Computed values

Calculations on ordered Hf0.5Zr0.5O2 [No. 88] with r²SCAN yield an electron density of states mass of 1.1 m_e, an effective density of conduction states at 300 K of 2.7e+19 per cm³, a distance to the next conduction band of 0.17 eV, a hole mass of 1.9 m_e, a hole density of states mass of 9.9 m_e and an effective density of valence states at 300 K of 7.8e+20 per cm³.
With r²SCAN, we obtain for LuBiCd2O6 (lutetium bismuth cadmium oxide) [No. 148] an electron density of states mass of 0.23 m_e, an effective density of conduction states at 300 K of 2.8e+18 per cm³, a distance to the next conduction band of 3.14 eV, a hole mass of 3.3 m_e, a hole density of states mass of 9.3 m_e and an effective density of valence states at 300 K of 7.1e+20 per cm³.
With r²SCAN+rVV10, we obtain for SnNbI6 (tin niobium iodide) [No. 12] an electron density of states mass of 3.0 m_e, an effective density of conduction states at 300 K of 1.3e+20 per cm³, a distance to the next conduction band of its spin of 0.05 eV, a hole mass of 10 m_e, a hole density of states mass of 10 m_e and an effective density of valence states at 300 K of 8.3e+20 per cm³.
Calculations on MnO8P2Sr [No. 12] with r²SCAN+U yield an electron density of states mass of 15 m_e, an effective density of conduction states at 300 K of 1.4e+21 per cm³, a distance to the next conduction band of its spin of 0.25 eV, a hole mass of 2.5 m_e, a hole density of states mass of 3.8 m_e and an effective density of valence states at 300 K of 1.9e+20 per cm³.
Calculations on BaCoS2 (barium cobalt sulfide) [No. 11] with r²SCAN yield an electron density of states mass of 3.6 m_e, an effective density of conduction states at 300 K of 1.7e+20 per cm³, a distance to the next conduction band of its spin of 0.10 eV, a hole mass of 2.7 m_e, a hole density of states mass of 3.8 m_e and an effective density of valence states at 300 K of 1.8e+20 per cm³.
Calculations on GdYV2O8 [I-4m2] with r²SCAN yield an electron density of states mass of 0.79 m_e, an effective density of conduction states at 300 K of 1.8e+19 per cm³, a distance to the next conduction band of its spin of 0.64 eV, a distance to the conduction bottom of the other spin of 0.06 eV, a hole mass of 4.6 m_e and a hole density of states mass of 6.1 m_e.
With r²SCAN+U+rVV10, we obtain for BaCoCl4 [I41/amd] an electron density of states mass of 24 m_e, an effective density of conduction states at 300 K of 2.9e+21 per cm³, a distance to the next conduction band of its spin of 0.00 eV, a hole mass of 15 m_e, a hole density of states mass of 13 m_e and an effective density of valence states at 300 K of 1.2e+21 per cm³.
Calculations on C24H38Cu4I6N4O4 [No. 2] with r²SCAN+rVV10 yield an electron density of states mass of 13 m_e, an effective density of conduction states at 300 K of 1.2e+21 per cm³, a distance to the next conduction band of 0.07 eV, a hole mass of 19 m_e, a hole density of states mass of 9.6 m_e and an effective density of valence states at 300 K of 7.4e+20 per cm³.
Calculations on FrRu(SO4)2 [C2/m] with r²SCAN yield an electron density of states mass of 19 m_e, an effective density of conduction states at 300 K of 2e+21 per cm³, a distance to the next conduction band of its spin of 1.18 eV, a hole mass of 7.3 m_e, a hole density of states mass of 7.4 m_e and an effective density of valence states at 300 K of 5e+20 per cm³.
With r²SCAN+U+rVV10, we obtain for Br5ClK2Mo [No. 5] an electron density of states mass of 2.2 m_e, an effective density of conduction states at 300 K of 8.2e+19 per cm³, a distance to the next conduction band of its spin of 1.27 eV, a hole mass of 1.8 m_e, a hole density of states mass of 3.1 m_e and an effective density of valence states at 300 K of 1.4e+20 per cm³.
Calculations on FrOH·H2O [No. 36] with r²SCAN yield an electron density of states mass of 0.36 m_e, an effective density of conduction states at 300 K of 5.4e+18 per cm³, a distance to the next conduction band of 1.98 eV, a hole mass of 14 m_e, a hole density of states mass of 22 m_e and an effective density of valence states at 300 K of 2.6e+21 per cm³.
With r²SCAN+rVV10, we obtain for K2Ag2HfTe4 [C222] an electron density of states mass of 0.59 m_e, an effective density of conduction states at 300 K of 1.1e+19 per cm³, a distance to the next conduction band of 0.49 eV, a hole mass of 0.68 m_e, a hole density of states mass of 0.75 m_e and an effective density of valence states at 300 K of 1.6e+19 per cm³.
Calculations on AgScS2 [P-3m1] with r²SCAN yield an electron density of states mass of 1.4 m_e, an effective density of conduction states at 300 K of 4e+19 per cm³, a distance to the next conduction band of 1.74 eV, a hole mass of 0.49 m_e, a hole density of states mass of 0.93 m_e and an effective density of valence states at 300 K of 2.3e+19 per cm³.
With r²SCAN, we obtain for Li2O6PaSb [No. 148] an electron density of states mass of 44 m_e, an effective density of conduction states at 300 K of 7.3e+21 per cm³, a distance to the next conduction band of 0.01 eV, a hole mass of 1.3 m_e, a hole density of states mass of 4.0 m_e and an effective density of valence states at 300 K of 2e+20 per cm³.
Calculations on KZrS2F [P21/m] with r²SCAN yield an electron density of states mass of 3.1 m_e, an effective density of conduction states at 300 K of 1.3e+20 per cm³, a distance to the next conduction band of 0.26 eV, a hole mass of 0.66 m_e, a hole density of states mass of 2.8 m_e and an effective density of valence states at 300 K of 1.2e+20 per cm³.
With r²SCAN+rVV10, we obtain for Rb2HgI2F2 [I4/mmm] an electron density of states mass of 0.50 m_e, an effective density of conduction states at 300 K of 8.8e+18 per cm³, a distance to the next conduction band of 3.67 eV, a hole mass of 3.2 m_e, a hole density of states mass of 6.4 m_e and an effective density of valence states at 300 K of 4.1e+20 per cm³.